{"compound": "Ca3Mg2Sb4", "space_group": "C2/m", "method": "r2SCAN+rVV10", "interband ε_2 at 0.5 eV": 3.2, "interband ε_2 at 0.75 eV": 1.6, "interband ε_2 at 1 eV": 1.5, "interband ε_2 at 1.25 eV": 1.5, "interband ε_2 at 1.5 eV": 2.0, "interband ε_2 at 2 eV": 4.4}
{"compound": "full-Heusler SnPd₂Lu", "method": "r²SCAN", "interband ε_2 at 0.5 eV": 32, "interband ε_2 at 0.75 eV": 34, "interband ε_2 at 1 eV": 22, "interband ε_2 at 1.25 eV": 12, "interband ε_2 at 1.5 eV": 22, "interband ε_2 at 2 eV": 16}
{"compound": "SnAuTi₄N₂", "space_group": "P6̄m2, No. 187", "method": "r²SCAN", "interband ε_2 at 3 eV": 11, "interband ε_2 at 5 eV": 11}
{"compound": "Zr₆C₂ON₃", "space_group": "C2/m, No. 12", "method": "r²SCAN", "interband ε_2 at 3 eV": 2.3, "interband ε_2 at 5 eV": 6.4}
{"compound": "Ir₂TbB₂", "space_group": "Fddd, No. 70", "method": "r²SCAN", "interband ε_2 at 0.5 eV": 43, "interband ε_2 at 0.75 eV": 22, "interband ε_2 at 1 eV": 16, "interband ε_2 at 1.25 eV": 12, "interband ε_2 at 1.5 eV": 9.0, "interband ε_2 at 2 eV": 10}
{"compound": "Sr2AgO2F2", "space_group": "I4/mmm", "method": "r²SCAN", "interband ε_2 at 0.5 eV": 0.00, "interband ε_2 at 0.75 eV": 0.00, "interband ε_2 at 1 eV": 0.00, "interband ε_2 at 1.25 eV": 0.01, "interband ε_2 at 1.5 eV": 0.10, "interband ε_2 at 2 eV": 0.12}
{"compound": "Sn₃S", "space_group": "Pmm2, No. 25", "method": "r2SCAN+rVV10", "interband ε_2 at 0.5 eV": 35, "interband ε_2 at 0.75 eV": 48, "interband ε_2 at 1 eV": 23, "interband ε_2 at 1.25 eV": 20, "interband ε_2 at 1.5 eV": 21, "interband ε_2 at 2 eV": 19}
{"compound": "LiPd2Sn", "space_group": "Fm-3m", "method": "r²SCAN", "interband ε_2 at 0.5 eV": 26, "interband ε_2 at 0.75 eV": 7.1, "interband ε_2 at 1 eV": 3.1, "interband ε_2 at 1.25 eV": 1.9, "interband ε_2 at 1.5 eV": 1.6, "interband ε_2 at 2 eV": 3.6}
{"compound": "Ca3Ni3Ga8", "space_group": "Immm", "method": "r²SCAN", "interband ε_2 at 0.5 eV": 65, "interband ε_2 at 0.75 eV": 38, "interband ε_2 at 1 eV": 32, "interband ε_2 at 1.25 eV": 35, "interband ε_2 at 1.5 eV": 27, "interband ε_2 at 2 eV": 19}
{"compound": "Al₂Cu", "space_group": "I4/mmm, No. 139", "method": "r²SCAN", "interband ε_2 at 3 eV": 12, "interband ε_2 at 5 eV": 4.8}
{"compound": "NbTaSi", "space_group": "Fmmm, No. 69", "method": "r²SCAN", "interband ε_2 at 0.5 eV": 70, "interband ε_2 at 0.75 eV": 41, "interband ε_2 at 1 eV": 29, "interband ε_2 at 1.25 eV": 26, "interband ε_2 at 1.5 eV": 26, "interband ε_2 at 2 eV": 24}
{"compound": "AuCoNb₂", "space_group": "P4/mmm, No. 123", "method": "r²SCAN", "interband ε_2 at 0.5 eV": 67, "interband ε_2 at 0.75 eV": 49, "interband ε_2 at 1 eV": 41, "interband ε_2 at 1.25 eV": 35, "interband ε_2 at 1.5 eV": 31, "interband ε_2 at 2 eV": 25}